## Tl3BiCl6 (P4_2/m), conduction-band electrons
HSE06+SOC results
Seebeck coefficient (1e+18 cm⁻³ doping, 600 K): -565 μV K⁻¹
Seebeck coefficient (1e+19 cm⁻³ doping, 600 K): -369 μV K⁻¹
Seebeck coefficient (1e+20 cm⁻³ doping, 600 K): -189 μV K⁻¹
Seebeck coefficient (1e+21 cm⁻³ doping, 600 K): -41 μV K⁻¹

## ZnAl4As4Se (R3m), free holes
r2SCAN+SOC results
Seebeck coefficient (1e+18 cm⁻³ doping, 600 K): 554 μV K⁻¹
Seebeck coefficient (1e+19 cm⁻³ doping, 600 K): 359 μV K⁻¹
Seebeck coefficient (1e+20 cm⁻³ doping, 600 K): 187 μV K⁻¹
Seebeck coefficient (1e+21 cm⁻³ doping, 600 K): 80 μV K⁻¹

## C16H14CdN6S4 (P-1), conduction-band electrons
r2SCAN+SOC results
remark: The electrons are so heavy that they may hop rather than move in bands, which the calculation assumes
Seebeck coefficient (1e+18 cm⁻³ doping, 600 K): -713 μV K⁻¹
Seebeck coefficient (1e+19 cm⁻³ doping, 600 K): -514 μV K⁻¹
Seebeck coefficient (1e+20 cm⁻³ doping, 600 K): -314 μV K⁻¹
Seebeck coefficient (1e+21 cm⁻³ doping, 600 K): -96 μV K⁻¹

## Sr2GaGeP (P2_1/m), conduction-band electrons
r2SCAN+SOC results
remark: The undoped crystal's own electrons and holes change the coefficient by 10 μV/K or more up to 10¹⁹ per cm³ at 300 K, up to 10²⁰ at 600 K and up to 10²⁰ at 900 K, and the second set's often at heavier doping and lower temperature too. Those values, of which some even have their sign reversed, hang on the gap, and on giving electrons and holes the same relaxation time. r2SCAN usually makes a gap too narrow. HSE06 gives these bands a gap of 0.39 eV
Seebeck coefficient (1e+18 cm⁻³ doping, 600 K): 48 μV K⁻¹
Seebeck coefficient (1e+19 cm⁻³ doping, 600 K): -24 μV K⁻¹
Seebeck coefficient (1e+20 cm⁻³ doping, 600 K): -217 μV K⁻¹
Seebeck coefficient (1e+21 cm⁻³ doping, 600 K): -79 μV K⁻¹

## ordered In1.5Ga0.5F3 (Fmmm), free holes
r2SCAN+SOC results
remark: The undoped crystal's own electrons and holes change the coefficient by 10 μV/K or more up to 10¹⁸ per cm³ at 900 K, and the second set's often at heavier doping and lower temperature too. Those values hang on the gap, and on giving electrons and holes the same relaxation time. r2SCAN usually makes a gap too narrow. HSE06 gives these bands a gap of 1.83 eV
Seebeck coefficient (1e+18 cm⁻³ doping, 600 K): 648 μV K⁻¹
Seebeck coefficient (1e+19 cm⁻³ doping, 600 K): 450 μV K⁻¹
Seebeck coefficient (1e+20 cm⁻³ doping, 600 K): 255 μV K⁻¹
Seebeck coefficient (1e+21 cm⁻³ doping, 600 K): 96 μV K⁻¹

## C10H14CdN4O4 (P-1), electrons
r2SCAN+SOC results
Seebeck coefficient (1e+18 cm⁻³ doping, 600 K): -742 μV K⁻¹
Seebeck coefficient (1e+19 cm⁻³ doping, 600 K): -543 μV K⁻¹
Seebeck coefficient (1e+20 cm⁻³ doping, 600 K): -344 μV K⁻¹
Seebeck coefficient (1e+21 cm⁻³ doping, 600 K): -145 μV K⁻¹

## orthorhombic yttrium tungstate, conduction-band electrons
HSE06 results
Seebeck coefficient (1e+18 cm⁻³ doping, 600 K): -671 μV K⁻¹
Seebeck coefficient (1e+19 cm⁻³ doping, 600 K): -473 μV K⁻¹
Seebeck coefficient (1e+20 cm⁻³ doping, 600 K): -276 μV K⁻¹
Seebeck coefficient (1e+21 cm⁻³ doping, 600 K): -91 μV K⁻¹

## Sr2PtO3 (Immm), free holes
HSE06+SOC results
Seebeck coefficient (1e+18 cm⁻³ doping, 600 K): 770 μV K⁻¹
Seebeck coefficient (1e+19 cm⁻³ doping, 600 K): 571 μV K⁻¹
Seebeck coefficient (1e+20 cm⁻³ doping, 600 K): 373 μV K⁻¹
Seebeck coefficient (1e+21 cm⁻³ doping, 600 K): 172 μV K⁻¹